Simulation summary

r2SCAN predicts that Se-doped SiGe (F-43m, 7.3×10²⁰ cm⁻³, 3.12% of Ge sites substituted) (non-SOC calculation, ordered alloy host at its undoped r2SCAN lattice constants, periodic neutral impurity array) (remark: not checked against measurements; its carriers are neither clearly free nor bound) has a calculated in-gap impurity band centroid above the valence band edge of 0.76 eV, a calculated lower edge of the in-gap impurity band relative to the VBM of 0.28 eV, a calculated upper edge of the dopant-induced band in the gap with respect to the valence-band maximum of 0.95 eV, a filling fraction of the dopant-induced band in the gap of 91 %, a Se site-projected character of the impurity band (IB) within the bandgap of 13 % and a contribution of the atoms neighboring Se to the in-gap impurity band of 36 %.
r2SCAN+rVV10//rev-vdW-DF2 gives the decomposition of MoF5* to MoF4* + F* over silicon-terminated Mo3Si(110) with preadsorbed chlorine (7.4 atoms/nm²) (slab area 1.35 × 10⁻¹⁴ cm² per cell) (remark: the same calculation in rev-vdW-DF2 missed its lab check on clean surfaces' barriers; the saddle has no imaginary mode on a rigid slab; the layer rearranges into a higher form than its reference, and a lower one may exist; any barrier to entering the layer is left out) an ETS − E(gas-phase reactant) of -0.90 eV.
rev-vdW-DF2 gives Al-terminated Ni2Al3(10-11) slab with adsorbed cyclo[C(CH2CH3)CH2CH2CH2CH2] (remark: this method missed its lab check) a formation energy relative to CH4(g) and H2(g) of 4.24 eV.
harmonic transition-state theory on r2SCAN+rVV10//rev-vdW-DF2 gives the reaction Al(iPr-amd)(CH3)2* → Al(iPr-amd)(CH3)* + CH3* on Co(0001) (iPr-amd: N,N'-diisopropylacetamidinate) (remark: the same calculation in rev-vdW-DF2 missed its lab check on barriers; its magnetic state may differ from rev-vdW-DF2's; no saddle, as the path falls straight to the products) a 200 °C forward rate constant, log10(k/s⁻¹) of 9.6, a 300 °C forward rate constant, log10(k/s⁻¹) of 9.5, a 400 °C forward rate constant, log10(k/s⁻¹) of 9.5, a log10 of the reverse rate constant in s⁻¹ at 300 °C, per site at unit coverages of 3.2 and a log10 γ at 300 °C, γ = reaction probability per gas-surface collision of 0.0.
PBEsol gives the band of the C-C stretch of CH bonded to two C and Ru (mixed with the bend of CH bonded to two C and Ru; C-C stretch of CH2 bonded to two C; the highest in wavenumber of 4 such; one mode per cell) at the reacting site after the step Ru(EtCp)2 → C14H17Ru* + H* (Ru(EtCp)2 dissociates at a C-H bond of an ethyl's CH3) on Ir(111) surface with a (2×2) overlayer of O in fcc hollows at 0.25 ML coverage (computational cell 1.0 nm² in area) (remark: the product may have lower forms) a mean bond length ⟨r⟩ of the stretching bonds of 1.436 Å.
RPBE//r2SCAN+rVV10 gives the etch step (*O)3SiF + HF(g) → (*O)2SiF2 + *OH (HF breaking the Si-O back bond) on amorphous SiO2 with an OH coverage of 4.1 nm⁻² (1.45 nm² cell, Si site starting with one 1.59 Å bond to F and 1.60, 1.63 and 1.63 Å bonds to O) (remark: r2SCAN+rVV10 missed its lab check on barriers; one patch of a glass that a learned potential made; one site of one small amorphous model; the reference surface relaxed to a lower form; the surface is metastable, as it has a lower form) an activation energy from the adsorbed state of 1.16 eV.
r2SCAN predicts that N trapped at a vacancy of W in W2C (P-31m) (N next to 5 W and 2 C) has a minimum N-W distance of 2.09 Å, a minimum N-C distance of 2.53 Å and a N–vacancy distance (vacancy on the nearest ideal W site) of 2.08 Å.
B3LYP-D4/C-PCM gives TS1 for Sc-N cleavage of Sc(OH)2(H2O)-NHSc(OH)2(H2O) (ScN cluster model) by aqueous F⁻ (3 further explicit waters, etchant at 1 mol/L, a path on which the metal first binds the new group; at this point: Sc-F forms) a magnitude of the imaginary frequency ν‡ of 115 1/cm, a length of the partially formed Sc-F bond of 2.639 Å and an attack angle relative to the bond to the leaving group of 101 °.
r2SCAN ΔSCF on r2SCAN+rVV10 geometries predicts that a C atom (in C4H9O; bonded to 3 H and C; one of 3 alike) of reacted tBuOH (split into C4H9O (on Hf) and H (on O)) on clean monoclinic HfO2(-111) slab (at a coverage of 0.76/nm²) (remark: not checked against measurements; other products may be lower) has a core-level C 1s binding-energy shift (relative to C bonded to 3 H and C in gaseous tBuOH) of -0.53 eV, an initial-state part of the C 1s shift (relative to C bonded to 3 H and C in gaseous tBuOH) of 0.58 eV and a final-state (screening) part of the C 1s shift (relative to C bonded to 3 H and C in gaseous tBuOH) of -1.11 eV.
DD-r2SCAN gives the (S_{O} + Cu_{Zn}) complex in wurtzite zinc oxide (most favourable atomic arrangement for each defect charge) (remark: not checked against measurements) a defect relaxation volume in charge state +1 at EF = E_VBM of 12.2 Å^3, a ΔV_rel (q = +1, EF = EC) of 14.7 Å^3, a biaxial strain coefficient of the formation energy ((001) plane, tensile strain positive) in charge state +1, Fermi energy at the valence-band maximum of -159 meV/%, a strain derivative of the defect formation energy for uniaxial stress along [100] (tensile strain positive), charge state +1, EF at the VBM, minimum over defect orientations of -70 meV/% and a max. dE_f/dε over orientations (uniaxial stress ∥ [100], tensile ε > 0, q = +1, EF = E_VBM) of -30 meV/%.
PBEsol gives randomly placed V atoms on Al sites in NiAl (Pm-3m) (2.8 per 100 lattice sites, or 6% of the Al sites, begun with parallel moments) a ρ of 6.16 g/cc and a volume change relative to the perfect crystal with the same number of lattice sites (uncertainty at least 0.5 percentage points) of 0.5 %.
r2SCAN predicts that interstitial Cl in RhSi (Pnma) (another low site, Cl takes a site of Si and pushes that atom out, Cl next to 6 Rh and 1 Si, host Si displaced off the lattice sites, 0.48 Å from the nearest ideal Si site) (remark: not checked against measurements) has an E − E_ref (no ZPE, ref. = most stable site in r2SCAN, with Cl adjacent to 4 Rh + 3 Si and host Si moved off-lattice) of 0.04 eV.
r2SCAN gives an In atom (bonded to 5 O; to 6 O without the defect; 2.28 Å from the defect) at an O vacancy (charge 0; the missing O was bonded to 3 In; nearest metals In at 1.6 Å, In at 1.9 Å, In at 2.3 Å, In at 3.3 Å and In at 3.5 Å) in non-crystalline In-Ga oxide of metal composition In:Ga = 2:1 (remark: not checked against measurements; a learned potential made the glass; with the core hole its sign may differ) an In 1s BE shift (initial state only) vs. mean In BE of the defect-free film of 0.44 eV and an initial-state ΔBE(In 1s) vs. the same atom without the defect of 0.41 eV.
PBEsol gives In segregant at the Ti-terminated Ru(0001)/TiN(111) coincidence interface (1 solute per 1.01 nm², 16:13 surface unit cell match, twist angle 13.9°, TiN strain 0.3% and 0.3%) (remark: the same calculation in r2SCAN missed its lab check; an idealized interface, with no sites tried inside the TiN; the conductor would break within itself first) a free-surface minus interface segregation energy per solute atom (Rice-Wang, negative = embrittling), with the solute on the Ru fracture surface of -1.67 eV.
HSE06 on r2SCAN geometries predicts that a Ga atom (bonded to 5 O; 3.93 Å from the defect) at interstitial H (charge -1; as a hydroxyl; nearest metals Ga at 2.4 Å, Ga at 2.6 Å, Zn at 2.6 Å, Ga at 2.7 Å and Zn at 2.9 Å) in non-crystalline Ga-Zn oxide of metal composition Ga:Zn = 5:1 (remark: such values missed their lab check; a learned potential made the glass; metals trap two of the electrons; includes a lasting rearrangement of the glass) has a gallium-71 quadrupolar coupling C_Q of -4.2 MHz.
r2SCAN+rVV10 predicts that the Bi monomer at an A step (square microfacet) on Hf(0001) (remark: this method missed its lab check on metal adatoms; the program warned about an electronic state; the slab's magnetism may be an artefact) has an atomic adsorption energy at the ascending step edge, relative to the free atom (negative if bound) of -4.737 eV.
harmonic transition-state theory on RPBE//rev-vdW-DF2 gives HCOOH* → HCOO* + H* on Ru(0001) precovered with 2.9 CH2CHCH2/nm² (slab area 1.02 × 10⁻¹⁴ cm² per cell) (remark: any barrier to entering the layer is left out) a log10 of the reactive sticking coefficient at 300 °C, neglecting site blocking by the layer of -4.2.
HISS gives an O vacancy near the interface of amorphous SiO2 on monolayer MoS2 (4.1 Å into the amorphous SiO2 from interface 1, at a site bonded to 2 Si, Fermi level at the VBM of monolayer MoS2, against O2 molecules) (remark: one site in one model; not checked against measurements) an E^f (q = +1) of 7.27 eV and an E^f (q = 0) of 5.52 eV.
r2SCAN ΔSCF on r2SCAN+rVV10 geometries predicts that a Co atom (in C11H10Co2O5; bonded to 4 C and Co, and to O of the surface) of the adsorbed product of the step CCTBA → CO* + C11H10Co2O5* (CCTBA dissociates at its Co-C bond) on bare α-Al2O3(0001) (coverage 0.73 per nm²) (remark: not checked against measurements; the product may have lower forms; less sure for a transition metal in a compound) has a core-level Co 2p3/2 binding-energy shift (relative to Co bonded to 5 C and Co in gaseous CCTBA) of -1.34 eV, an initial-state part of the Co 2p3/2 shift (relative to Co bonded to 5 C and Co in gaseous CCTBA) of -0.53 eV and a final-state (screening) part of the Co 2p3/2 shift (relative to Co bonded to 5 C and Co in gaseous CCTBA) of -0.81 eV.
LAK on r2SCAN geometries gives a Zn atom (bonded to 4 O at 1.90 to 2.06 Å) (the lower in coupling of 2 such) in non-crystalline Ga-Zn oxide of metal composition Ga:Zn = 1:1 (sample 3, generated by quenching, no defect introduced) (remark: such values missed their lab check; a learned potential made the glass) an electric quadrupole interaction constant C_Q(⁶⁷Zn) of -26.0 MHz.
r2SCAN with HSE06 band edges gives Pd_{Zn} in zinc-blende ZnSe (F-43m) (remark: such peaks were too low in GaN) an emission peak energy for radiative hole capture in charge state -1 of 1.21 eV.
harmonic transition-state theory on rev-vdW-DF2 gives the reaction ScCp2Cl* → Sc(cyclo[CCHCHCHCH])CpCl* + H* on Sc/Si-terminated ScSi(010) (axes c < a < b) (remark: this method missed its lab check on barriers) a 200 °C forward rate constant, log10(k/s⁻¹) of 7.9, a 300 °C forward rate constant, log10(k/s⁻¹) of 8.8, a 400 °C forward rate constant, log10(k/s⁻¹) of 9.5, a log10 of the reverse rate constant in s⁻¹ at 300 °C, per site at unit coverages of 3.1 and a log10 γ at 300 °C, γ = reaction probability per gas-surface collision of 0.0.
r2SCAN predicts that the (Mn_{Ga} + Be_{Ga}) complex in wurtzite gallium nitride (P63mc) (Cs geometry, charge q = +1) has an average distance between the defect Be atom and 3 neighboring N atoms of 1.742 Å and a total spin moment m_spin of 2 Bohr magnetons.
binary-encounter-Bethe (BEB) theory on G0W0 levels//ωB97X-D3(BJ) predicts that gaseous CHFI2 (name: fluorodiiodomethane) (remark: not checked against measurements) has a total electron ionization cross section at 10 eV of 0.0683 Å², a total electron ionization cross section at 12 eV of 1.34 Å², a total electron ionization cross section at 15 eV of 3.63 Å², a total electron ionization cross section at 20 eV of 6.74 Å², a total electron ionization cross section at 30 eV of 10.7 Å² and a total electron ionization cross section at 50 eV of 13.4 Å².